| Compound | Case | Theory | Remark | Result |
|---|---|---|---|---|
| gaseous SnH(CF3) | name: hydrido(trifluoromethyl)tin | binary-encounter-Bethe (BEB) theory on G0W0 levels//ωB97X-D3(BJ) | not checked against measurements | electron-impact TICS at 10 eV 0.0769 Å²; electron-impact TICS at 12 eV 0.509 Å²; electron-impact TICS at 15 eV 1.26 Å²; electron-impact TICS at 20 eV 2.95 Å²; electron-impact TICS at 30 eV 5.81 Å²; electron-impact TICS at 50 eV 8.38 Å² |
| gaseous Ta(NEt)H3 | name: (ethylimido)trihydridotantalum | binary-encounter-Bethe (BEB) theory on G0W0 levels//ωB97X-D3(BJ) | not checked against measurements | electron-impact TICS at 10 eV 0.000331 Å²; electron-impact TICS at 12 eV 0.714 Å²; electron-impact TICS at 15 eV 2.73 Å²; electron-impact TICS at 20 eV 6.30 Å²; electron-impact TICS at 30 eV 10.9 Å²; electron-impact TICS at 50 eV 14.2 Å² |
| gaseous VCl4 | name: vanadium tetrachloride | binary-encounter-Bethe (BEB) theory on Hartree-Fock orbitals with an ωB97M-V threshold | not checked against measurements; its ionization threshold is unsure | electron-impact TICS at 10 eV 0.0160 Å²; electron-impact TICS at 12 eV 0.138 Å²; electron-impact TICS at 15 eV 1.04 Å²; electron-impact TICS at 20 eV 4.64 Å²; electron-impact TICS at 30 eV 9.42 Å² |
| gaseous BClBr | name: bromochloroboron | binary-encounter-Bethe (BEB) theory on G0W0 levels//ωB97X-D3(BJ) | not checked against measurements | electron-impact TICS at 10 eV 0.118 Å²; electron-impact TICS at 12 eV 0.394 Å²; electron-impact TICS at 15 eV 1.60 Å²; electron-impact TICS at 20 eV 3.97 Å²; electron-impact TICS at 30 eV 6.96 Å²; electron-impact TICS at 50 eV 9.12 Å² |
| gaseous CuCl(OH2) | name: aquachlorocopper | binary-encounter-Bethe (BEB) theory on G0W0 levels//ωB97X-D3(BJ) | not checked against measurements | electron-impact TICS at 10 eV 0.156 Å²; electron-impact TICS at 12 eV 0.746 Å²; electron-impact TICS at 15 eV 1.78 Å²; electron-impact TICS at 20 eV 3.35 Å²; electron-impact TICS at 30 eV 5.84 Å²; electron-impact TICS at 50 eV 8.37 Å² |
| gaseous Fe(CO)(NO)2 | name: carbonyldinitrosyliron | binary-encounter-Bethe (BEB) theory on G0W0 levels//ωB97X-D3(BJ) | not checked against measurements; spin-contaminated | electron-impact TICS at 10 eV 0.293 Å²; electron-impact TICS at 12 eV 0.866 Å²; electron-impact TICS at 15 eV 1.73 Å²; electron-impact TICS at 20 eV 3.80 Å²; electron-impact TICS at 30 eV 7.63 Å²; electron-impact TICS at 50 eV 11.4 Å² |
| gaseous Si(NMe2)(OMe) | name: (dimethylamido)(methoxo)silicon | binary-encounter-Bethe (BEB) theory on G0W0 levels//ωB97X-D3(BJ) | not checked against measurements | electron-impact TICS at 10 eV 0.379 Å²; electron-impact TICS at 12 eV 1.14 Å²; electron-impact TICS at 15 eV 2.76 Å²; electron-impact TICS at 20 eV 6.36 Å²; electron-impact TICS at 30 eV 11.6 Å²; electron-impact TICS at 50 eV 15.9 Å² |
| gaseous OsS3 | name: osmium trisulfide | binary-encounter-Bethe (BEB) theory on Hartree-Fock orbitals with an ωB97M-V threshold | not checked against measurements | electron-impact TICS at 10 eV 0.0424 Å²; electron-impact TICS at 12 eV 0.932 Å² |
| gaseous EtNH2 | name: ethylamine | binary-encounter-Bethe (BEB) theory on G0W0 levels//ωB97X-D3(BJ) | not checked against measurements | electron-impact TICS at 10 eV 0.0394 Å²; electron-impact TICS at 12 eV 0.276 Å²; electron-impact TICS at 15 eV 0.954 Å²; electron-impact TICS at 20 eV 2.86 Å²; electron-impact TICS at 30 eV 5.76 Å²; electron-impact TICS at 50 eV 8.22 Å² |
| gaseous GaHEt2 | name: diethylhydridogallium | binary-encounter-Bethe (BEB) theory on G0W0 levels//ωB97X-D3(BJ) | not checked against measurements | electron-impact TICS at 10 eV 0.0893 Å²; electron-impact TICS at 12 eV 0.646 Å²; electron-impact TICS at 15 eV 2.30 Å²; electron-impact TICS at 20 eV 6.07 Å²; electron-impact TICS at 30 eV 11.3 Å²; electron-impact TICS at 50 eV 15.3 Å² |
| gaseous Ti(vinyl)4 | name: tetravinyltitanium | binary-encounter-Bethe (BEB) theory on G0W0 levels//ωB97X-D3(BJ) | not checked against measurements | electron-impact TICS at 10 eV 0.173 Å²; electron-impact TICS at 12 eV 2.12 Å²; electron-impact TICS at 15 eV 5.32 Å²; electron-impact TICS at 20 eV 11.1 Å²; electron-impact TICS at 30 eV 19.2 Å²; electron-impact TICS at 50 eV 25.2 Å² |
| gaseous InMe2(hfac) | name: (hexafluoroacetylacetonato)dimethylindium | binary-encounter-Bethe (BEB) theory on G0W0 levels//ωB97X-D3(BJ) | not checked against measurements | electron-impact TICS at 10 eV 0.0469 Å²; electron-impact TICS at 12 eV 0.591 Å²; electron-impact TICS at 15 eV 2.05 Å²; electron-impact TICS at 20 eV 6.66 Å²; electron-impact TICS at 30 eV 15.3 Å²; electron-impact TICS at 50 eV 24.3 Å² |
| gaseous SiHBrI2 | name: bromodiiodosilane | binary-encounter-Bethe (BEB) theory on G0W0 levels//ωB97X-D3(BJ) | not checked against measurements | electron-impact TICS at 10 eV 0.0232 Å²; electron-impact TICS at 12 eV 1.55 Å²; electron-impact TICS at 15 eV 4.96 Å²; electron-impact TICS at 20 eV 9.83 Å²; electron-impact TICS at 30 eV 15.5 Å²; electron-impact TICS at 50 eV 18.6 Å² |
| gaseous TaFCl | name: chlorofluorotantalum | binary-encounter-Bethe (BEB) theory on Hartree-Fock orbitals with an ωB97M-V threshold | not checked against measurements; a ground state's spin is unsure | electron-impact TICS at 10 eV 0.382 Å²; electron-impact TICS at 12 eV 0.938 Å²; electron-impact TICS at 15 eV 2.08 Å² |
| gaseous Et2S2 | name: diethyl disulfide | binary-encounter-Bethe (BEB) theory on G0W0 levels//ωB97X-D3(BJ) | not checked against measurements | electron-impact TICS at 10 eV 0.421 Å²; electron-impact TICS at 12 eV 1.34 Å²; electron-impact TICS at 15 eV 3.64 Å²; electron-impact TICS at 20 eV 8.32 Å²; electron-impact TICS at 30 eV 14.8 Å²; electron-impact TICS at 50 eV 19.5 Å² |
| gaseous AlCl2(Me-amd) | name: dichloro(N,N'-dimethylacetamidinato)aluminium | binary-encounter-Bethe (BEB) theory on G0W0 levels//ωB97X-D3(BJ) | not checked against measurements | electron-impact TICS at 10 eV 0.136 Å²; electron-impact TICS at 12 eV 0.788 Å²; electron-impact TICS at 15 eV 3.43 Å²; electron-impact TICS at 20 eV 8.97 Å²; electron-impact TICS at 30 eV 16.9 Å²; electron-impact TICS at 50 eV 23.2 Å² |
| gaseous AlMe2(hmds) | name: (bis(trimethylsilyl)amido)dimethylaluminium | binary-encounter-Bethe (BEB) theory on Hartree-Fock orbitals with an ωB97M-V threshold | not checked against measurements | electron-impact TICS at 10 eV 0.282 Å²; electron-impact TICS at 12 eV 0.934 Å²; electron-impact TICS at 15 eV 3.55 Å²; electron-impact TICS at 20 eV 11.7 Å²; electron-impact TICS at 30 eV 23.0 Å²; electron-impact TICS at 50 eV 32.1 Å² |
| gaseous Rh(OH)3 | name: trihydroxorhodium | binary-encounter-Bethe (BEB) theory on G0W0 levels//ωB97X-D3(BJ) | not checked against measurements | electron-impact TICS at 10 eV 0.106 Å²; electron-impact TICS at 12 eV 0.626 Å²; electron-impact TICS at 15 eV 1.89 Å²; electron-impact TICS at 20 eV 4.35 Å²; electron-impact TICS at 30 eV 7.88 Å²; electron-impact TICS at 50 eV 11.1 Å² |
| gaseous InMe2(nBu) | name: butyldimethylindium | binary-encounter-Bethe (BEB) theory on G0W0 levels//ωB97X-D3(BJ) | not checked against measurements | electron-impact TICS at 10 eV 0.357 Å²; electron-impact TICS at 12 eV 1.09 Å²; electron-impact TICS at 15 eV 3.64 Å²; electron-impact TICS at 20 eV 8.94 Å²; electron-impact TICS at 30 eV 16.4 Å²; electron-impact TICS at 50 eV 22.3 Å² |